Computed values

Task: estimate the MACE-MPA-0 (machine-learned potential) result for monoclinic Pd8Co2Mn (C2/m, no. 12) (remark: without LO-TO splitting).
Answer: maximum zone-center phonon frequency (no LO-TO splitting) 203 1/cm

Task: estimate the vdW-DF3-opt1 result for orthorhombic Zn5In7 (Pmm2, no. 25) (remark: doubtful).
Answer: N(E) within ~0.4 eV of EF 0.430 states/eV per atom

Q: What does DD-r2SCANH give for orthorhombic Bi2TeO6 (Cmce, no. 64)?
A: The calculated lowest direct band-gap energy E_dir is 3.208 eV.

Q: What does PET-OMat-S (machine-learned potential) give for monoclinic Zn2Cd3Te4Se (Cm, no. 8) (pressurized to 3 GPa)?
A: The cell volume per atom is 30 Å^3/atom.